At the r2SCAN+U shifted to the HSE06 gap level, Bi3Mn2Sb3O14 in R-3m shows a photon energy at which the direct absorption coefficient reaches 1 μm⁻¹ of 2.92 eV, a calculated energy difference ΔE (absorption onset minus band gap) of 0.25 eV, a photon energy at which the direct absorption coefficient reaches 10 μm⁻¹ of 4.33 eV, an optical absorption coefficient for vertical transitions at a wavelength of 589 nm of 0.00 per μm and a theoretical maximum power conversion efficiency of a 0.5 μm thick solar cell from direct absorption of 4.8 %.
At the r2SCAN level, VFeAl in I4mm shows a formation energy from the elements of -0.20 eV atom⁻¹.
According to r2SCAN, intermetallic Mg3CuZn2 in Cmmm has a 400–700 nm absorption cross section per volume of a sphere in water in the small-particle limit of 7.8 μm²/μm³ and a 700–1350 nm absorption cross section per volume of a sphere in water in the small-particle limit of 1.6 μm²/μm³.
According to r2SCAN+U, the silver copper palladium fluoride Ag2CuPdF6 in P21/c has a F 2p PDOS per atom integrated over occupied states of 5.7 and an occupied F 2p band centre relative to the VBM of -4.13 eV.